Calculated properties

hexagonal rhenium (Re) (P63/mmc, hexagonal), C_i, energetically preferred site, C with 6 neighboring Re by r²SCAN → minimum C-Re distance 2.04 Å, distance from C to the nearest ideal Re lattice site 1.95 Å